| crystal | symmetry | system | observed | functional | remark | surface energy γ [J/m²] |
|---|---|---|---|---|---|---|
| GaAlPSb(11-20) surface | R3m, no. 160 | 8.3 Å film | - | r2SCAN | doubtful: it includes the strain energy of another functional's geometry | 0.63 |
| HfTiO4 | C2/m | (100) surface, 10.0 Å film | - | rev-vdW-DF2 | doubtful: it includes the strain energy of another functional's geometry | 1.33 |
| NiCu(11-20) surface | P-6m2, no. 187 | 7.4 Å film | - | PET-OMat-S (machine-learned potential) | - | 2.10 |
| SrCo2As2(1 0 1) surface | I4/mmm, no. 139 | 11.1 Å film | - | PBEsol | - | 1.09 |
| HfZr2N3 | Immm | (001) surface, 4.8 Å film | - | PET-OMat-S (machine-learned potential) | - | 2.31 |
| Co3Cu2(0 0 1) surface | C2/m, no. 12 | 11.8 Å film | - | PBEsol | - | 2.36 |
| CsCl-type MnPd(1 1 0) surface | - | 13.0 Å film | - | LDA (VWN) | not the ground state; doubtful: it includes the strain energy of another functional's geometry | 1.73 |
| BaAg2As2(1 0 0) surface | I4/mmm, no. 139 | 4.5 Å film | - | PBE | doubtful: it includes the strain energy of another functional's geometry | 0.74 |
| CoCuAl | P3m1 | (11-20) surface, 4.0 Å film | - | MACE-MPA-0 (machine-learned potential) | - | 1.59 |
| Ga2AlP2As(0 1 0) surface | Cm, no. 8 | 3.9 Å film | - | PBE | doubtful: it includes the strain energy of another functional's geometry | 0.58 |
| scheelite-type PbWO4 | I41/a | (001) surface, 6.0 Å film | - | r2SCAN | - | 0.32 |
| ZrO2 | Pca21 | (100) surface, 8.0 Å film | ZrO2 (monoclinic, P21/c): mean surface energy = 2.9 J/m² (surface enthalpy, hydrated surface, averaged over facets, calorimetry on nanoparticles) | revPBE | doubtful: it includes the strain energy of another functional's geometry | 0.96 |